Computed values

We ran LDA (VWN) on rhombohedral indium monobismuthide [R3̄m, #166] (remark: doubtful: it includes the strain energy of another functional's geometry) and found that its relative energy E_rel (reference: F4̄3m structure) is 17.88 meV per atom.